First-principles data

## BiSbTe3 [P2/m], interstitial Cl, an ordered alloy
HSE06 results
distance from the Cl atom to its nearest neighbour, Te (charge +1): 2.68 Å
distance from the Cl atom to its nearest neighbour, Bi (charge -1): 2.97 Å